compound	symmetry	system	theory	result	experimental value
BaBi2Mo4O16	C2/c	-	DFT-r2SCAN	phonon contribution to the Helmholtz free energy (T = 50 K) 65 meV/atom; phonon contribution to the Helmholtz free energy (T = 100 K) 62 meV/atom; phonon contribution to the Helmholtz free energy (T = 200 K) 49 meV/atom; phonon contribution to the Helmholtz free energy (T = 298 K) 28 meV/atom; phonon contribution to the Helmholtz free energy (T = 600 K) -73 meV/atom; phonon contribution to the Helmholtz free energy (T = 1000 K) -262 meV/atom	-
CaMgTe2	R-3m	-	r2SCAN+rVV10	298 K rms displacement ⟨u_c²⟩^(1/2) of calcium atoms 0.112 angstrom; rms displacement of Ca perpendicular to c at 298 K 0.109 angstrom; 298 K rms displacement ⟨u_c²⟩^(1/2) of magnesium atoms 0.129 angstrom; rms displacement of Mg perpendicular to c at 298 K 0.126 angstrom; 298 K rms displacement ⟨u_c²⟩^(1/2) of tellurium atoms 0.099 angstrom; rms displacement of Te perpendicular to c at 298 K 0.101 angstrom	-
As2Ba2Zn	Cmc21	absolute temperature 300 K	r2SCAN+rVV10	median group velocity of heat-carrying phonons along the direction of lowest thermal conductivity 1.4 km/s; median τ of heat-carrying phonons along the direction of lowest κ 14 ps	-
Ba4Nb2O12W	R3m	-	DFT-r2SCAN	phonon contribution to the Helmholtz free energy (T = 50 K) 58 meV/atom; phonon contribution to the Helmholtz free energy (T = 100 K) 55 meV/atom; phonon contribution to the Helmholtz free energy (T = 200 K) 43 meV/atom; phonon contribution to the Helmholtz free energy (T = 298 K) 22 meV/atom; phonon contribution to the Helmholtz free energy (T = 600 K) -80 meV/atom; phonon contribution to the Helmholtz free energy (T = 1000 K) -271 meV/atom	-
Ca3In2P4	Pnnm	free carriers (electrons)	HSE06+SOC	Seebeck coefficient (1e+18 cm⁻³ doping, 600 K) -564 uV/K; Seebeck coefficient (1e+19 cm⁻³ doping, 600 K) -368 uV/K; Seebeck coefficient (1e+20 cm⁻³ doping, 600 K) -181 uV/K; Seebeck coefficient (1e+21 cm⁻³ doping, 600 K) -42 uV/K	-
Li3(TeO3)(OH)	P21/m	electrons	r2SCAN+SOC	Seebeck coefficient (1e+18 cm⁻³ doping, 900 K) -782 uV/K; Seebeck coefficient (1e+19 cm⁻³ doping, 900 K) -584 uV/K; Seebeck coefficient (1e+20 cm⁻³ doping, 900 K) -386 uV/K; Seebeck coefficient (1e+21 cm⁻³ doping, 900 K) -193 uV/K	-
h-BN	P63/mmc	-	r2SCAN+rVV10	E above hull 0.0 meV/atom; cohesive energy Ec 6.96 eV per atom; crystallographic density Dx 2.31 g/cm³	cohesive energy = 6.6 eV per atom (hexagonal), density = 2.3 g/cm³ (hexagonal)
La6MnS14Sn2	P3	-	DFT-r2SCAN	mean atomic volume 24.5 Å^3/atom	-